Calculated properties

| crystal | symmetry | system | theory | result |
|---|---|---|---|---|
| MgFeO2 | Pmmm | +1% biaxial strain in the (001) plane | GGA-PBEsol | largest spin moment on one atom 3.375 μB |
| Zr3Si3N8 | R-3m | - | HSE06@PBE | theoretical band gap 2.34 eV |